formula	system	functional	remark	result
a 6-atom Pd cluster on bare β-Si3N4(0001)	unreacted with the surface	r2SCAN+rVV10	this method missed its lab check; a larger cell may hold a lower, longer shape; the surface is metastable, as it has a lower form; the flat form isn't level	energy difference between heaped or upright and flat-lying structures (former minus latter) 1.93 eV
Cl-terminated Si(100)-(2×1) (one Cl per dimer atom)	one impact of a neutral 25 eV Xe atom, polar angle 0°, aim 0.1 Å from highest Si, trajectory clearing Cl at 1.9 Å above the top by 0.75 Å and Si at the top by 0.10 Å, T_slab = 0 K, at F_max on the projectile	RPBE on r2SCAN geometries	not checked against measurements; one trajectory, not a mean	E_pot − E_pot(slab at rest, projectile at ∞) 6.67 eV
t-HfO2 (space group P42/nmc) with 1.56% of the anion sites occupied by Se	relaxed lattice, Hf32O63Se simulation cell	HSE06 on r2SCAN+rVV10 geometries	not checked against measurements; the tetragonal cell is distorted, and is tetragonal only on average	HOMO energy relative to the polar Pca2_1 phase, anion-aligned -0.09 eV; anion-aligned conduction band edge, with the polar Pca21 phase's conduction band edge as zero 0.21 eV
fluorinated wurtzite ZnO(10-10), with 11.9 F per nm²	ligand transfer F* + SiFCl3 → Cl* + SiF2Cl2, which hands Cl to a top Zn atom (originally bonded to 4 F and 1 O), 1.34 nm² cell	RPBE//r2SCAN+rVV10	not checked against measurements; the surface is metastable, as it has a lower form	initial-state adsorption energy E_ads (negative values indicate binding) 0.34 eV; ΔE (separated reactants → separated products) -0.88 eV; reaction energy with products still adsorbed, relative to the separated reactants -0.47 eV; E_des of the gaseous product -0.41 eV